DFT results

Calculations on Sr2ScPt4Sn3 in P-4m2, no. 115 with r2SCAN yield a real part of the dielectric function at 633 nm of -3.2 and an imaginary part of the relative permittivity at 633 nm of 8.6.
With r2SCAN, we obtain for Pd6Bi in R-3m, no. 166 a real part of the dielectric function at 633 nm of -9.3 and an imaginary part of the relative permittivity at 633 nm of 17.
With r2SCAN, we obtain for IrCuZn in P3m1, no. 156 a real part of the dielectric function at 633 nm of -4.9 and an imaginary part of the relative permittivity at 633 nm of 31.
Calculations on CaMgTl2 in Fm-3m, no. 225 with r2SCAN yield a real part of the dielectric function at 633 nm of -17 and an imaginary part of the relative permittivity at 633 nm of 4.9.
With r2SCAN, we obtain for Y2NiRh2Si3 in Amm2, no. 38 a real part of the dielectric function at 633 nm of -2.2 and an imaginary part of the relative permittivity at 633 nm of 16.
Calculations on Sr2ScPd3As4 in P-4m2 with r2SCAN yield a real part of the dielectric function at 633 nm of 5.3 and an imaginary part of the relative permittivity at 633 nm of 8.9.
With r2SCAN, we obtain for IrGa in P2_13, no. 198 a real part of the dielectric function at 633 nm of 4.1 and an imaginary part of the relative permittivity at 633 nm of 21.
With r2SCAN, we obtain for La2ZrTiIr2 in Ibam, no. 72 a real part of the dielectric function at 633 nm of 1.3 and an imaginary part of the relative permittivity at 633 nm of 16.
Calculations on Y2Cu3AgGe4 in P-4m2, no. 115 with r2SCAN yield a real part of the dielectric function at 633 nm of -1.5 and an imaginary part of the relative permittivity at 633 nm of 20.
With r2SCAN, we obtain for Sc2FePt in P4/mmm, no. 123 a real part of the dielectric function at 633 nm of -3.4 and an imaginary part of the relative permittivity at 633 nm of 14.
With r2SCAN, we obtain for ScAgGaSn in Pmmm a real part of the dielectric function at 633 nm of -5.8 and an imaginary part of the relative permittivity at 633 nm of 25.
Calculations on LaScMgGa in F-43m with r2SCAN yield a real part of the dielectric function at 633 nm of -0.01 and an imaginary part of the relative permittivity at 633 nm of 27.
Calculations on Cu7Si2 in P-3m1, no. 164 with r2SCAN yield a real part of the dielectric function at 633 nm of -2.1 and an imaginary part of the relative permittivity at 633 nm of 6.5.
Calculations on Ca2AgAtO6 in R3 with r2SCAN yield a real part of the dielectric function at 633 nm of 1.9 and an imaginary part of the relative permittivity at 633 nm of 2.1.
Calculations on La2AuO4 in I4/mmm with r2SCAN yield a real part of the dielectric function at 633 nm of 1.5 and an imaginary part of the relative permittivity at 633 nm of 0.24.
Calculations on PtAgAu4 in Cmc2_1, no. 36 with r2SCAN yield a real part of the dielectric function at 633 nm of -9.9 and an imaginary part of the relative permittivity at 633 nm of 14.
With r2SCAN, we obtain for Hf6AuIn in Pm-3, no. 200 a real part of the dielectric function at 633 nm of -13 and an imaginary part of the relative permittivity at 633 nm of 28.
Calculations on ZrTi2Co2 in Cmc2_1, no. 36 with r2SCAN yield a real part of the dielectric function at 633 nm of 7.1 and an imaginary part of the relative permittivity at 633 nm of 26.
Calculations on ScRu2In in Fm-3m with r2SCAN yield a real part of the dielectric function at 633 nm of 4.0 and an imaginary part of the relative permittivity at 633 nm of 9.9.
Calculations on Sr6CaMg5 in Cmmm, no. 65 with r2SCAN yield a real part of the dielectric function at 633 nm of -5.1 and an imaginary part of the relative permittivity at 633 nm of 7.3.
With r2SCAN, we obtain for La2PdGa3Ge4 in P-4m2, no. 115 a real part of the dielectric function at 633 nm of -2.6 and an imaginary part of the relative permittivity at 633 nm of 27.
With r2SCAN, we obtain for LaMnNiC2 in I-4m2 a real part of the dielectric function at 633 nm of 2.3 and an imaginary part of the relative permittivity at 633 nm of 18.
With r2SCAN, we obtain for CaZn2Ge2 in I4/mmm, no. 139 a real part of the dielectric function at 633 nm of 11 and an imaginary part of the relative permittivity at 633 nm of 27.
With r2SCAN, we obtain for Ba3Pt4Ge4 in Immm, no. 71 a real part of the dielectric function at 633 nm of -4.4 and an imaginary part of the relative permittivity at 633 nm of 12.